Computed values

Q: What does DFT-HSE06 give for half-Heusler TiPtGe (F-43m)?
A: The computed band gap is 1.59 eV.

Task: estimate the HSE06+D3(BJ) result for Zn3InAlO6 (R3m, no. 160).
Answer: computed band gap 3.10 eV

Q: What does HSE06@PBE give for Mg2Zn3O5 (Cm, no. 8) (+1% uniaxial strain along [100])?
A: The computed band gap is 3.46 eV.
When Zn0.6Mg0.4O (alloy, wurtzite, P63mc) is measured, the optical gap is 4.35 eV (film, 298 K, direct-gap plot, excitonic edge, barrier layer, optical transmittance).

Task: estimate the DFT-PBEsol result for NaScHf2O6 (Pmm2) (at 4.5 GPa).
Answer: computed band gap 3.12 eV